Sb substituting for Sn in Hf2CSn MAX phase in P63/mmc (1 in 8) was studied in PET-MAD-S 1.6 (machine-learned potential), where its substitution energy equals -0.15 eV.